r2SCAN+U run on LiTiVO4 (P43), neutral O vacancy finished: change in total supercell magnetisation on introducing a vacancy = 2 Bohr magnetons
r²SCAN run on Ru4MnHf3 (P4/mmm) finished: theoretical density = 12.80 g/cm3, signed distance to the hull of all other phases (positive above) = 31 meV per atom, cohesive energy per atom = 6.59 eV atom⁻¹, Fermi-level density of states = 0.67 per eV per atom
r2SCAN+rVV10 run on Ga2SiTe (I-42d), P interstitial (P_{i}) (remark: with the framework broken) finished: single-atom phosphorus binding energy in the host = -2.26 eV
r²SCAN run on CoBaSi2 (Cmcm) finished: theoretical density = 5.04 g/cm3, signed distance to the hull of all other phases (positive above) = 296 meV per atom, cohesive energy per atom = 4.23 eV atom⁻¹, Fermi-level density of states = 0.55 per eV per atom
HSE06 run on MnLi2SiS4 (I-4) finished: calculated E_gap = 3.86 eV
HSE06+D3 run on ordered Mg0.25Cd0.75Se (P-43m) finished: ΔH_f = -0.87 eV atom⁻¹
the study of adsorption in BEEF-vdW (on RPBE's structures) run on InAu8Ag2 (C2/m), (5 1 -1) facet, slab: large finished: BEEF-vdW ensemble standard deviation of the COOH adsorption energy = 0.19 eV, BEEF-vdW ensemble standard deviation of the HCOO adsorption energy = 0.23 eV, BEEF-vdW ensemble standard deviation of E_ads(COOH) − E_ads(HCOO) = 0.21 eV
r²SCAN run on Mo2Ta2C3 (C2/m), dilute-limit Cd incorporation finished: E_sol(Cd_Mo) = 2.70 eV, ΔH_sol(Cd on Mo site) at saturation = 2.70 eV, misfit volume of substitutional cadmium on the molybdenum sublattice = 4.4 Å^3
r²SCAN run on Ni9TaSb2 (Pmmn) finished: ΔH_f = -0.15 eV atom⁻¹
HSE06 run on InSbO3 (R-3) finished: calculated minimum direct energy gap = 1.50 eV
HSE06 run on Hf3Ba4O10 (I4/mmm) finished: calculated E_gap = 5.18 eV
HSE06 run on AlInO3 (P63/mmc), neutral O monovacancy (VO) finished: change in total supercell magnetisation on introducing a vacancy = 0.00 Bohr magnetons
r2SCAN+rVV10 run on scheelite-type SrMoO4 (I41/a), (001) surface finished: ΔΔE_ads(CO − H2O) at a metal/metalloid ion site = 0.51 eV, energy of adsorption of CO at a metal or metalloid ion site = -0.38 eV, energy of adsorption of H2O at a metal or metalloid ion site = -0.89 eV
r2SCAN+rVV10 run on ordered CdTe0.25Se0.75 (I-42m) finished: compression modulus = 51 GPa
r²SCAN run on SnTi3O7 (P21/m) finished: theoretical density = 4.71 g/cm3, signed distance to the hull of all other phases (positive above) = 36 meV per atom, cohesive energy per atom = 6.32 eV atom⁻¹
r²SCAN run on W2Nb2Ta (I4/mmm), (1 1 0) facet (remark: on (110), next to Nb, Ta and W) finished: dissociative chemisorption energy of H2 with fragments on neighbouring sites at the r²SCAN level = -2.12 eV
r²SCAN run on Nb8Lu7SrC16 (P-1) finished: ΔH_f = -0.54 eV atom⁻¹
GGA-PBEsol run on DyNi2P2 (I4/mmm) (remark: 4f moments left out) finished: magnetization M = 0.00 μB/atom
r²SCAN run on CdCu2SiSe3S (Pmn21) finished: ΔH_f = -0.52 eV atom⁻¹
r²SCAN run on Sc5Gd3O12 (Ia-3d) finished: G-modulus = 65 GPa, Young's modulus E = 171 GPa
r2SCAN+U, at the excited state's structure run on CaLi2O2 (P-3m1) finished: E_CBM − E(Eu²⁺ 5d) = 0.94 eV
r²SCAN run on PtScSi2 (Pnma), (1 0 0) facet finished: work function Φ = 4.51 eV
r2SCAN+rVV10 run on Ti3Nb2 (I4/mmm), (110) surface finished: surface energy σ = 2.37 J/m^2
r²SCAN run on strontium gallium tantalate (Sr2GaTaO6) (I4/m), (1 2 1) facet finished: surface energy σ = 1.31 J/m^2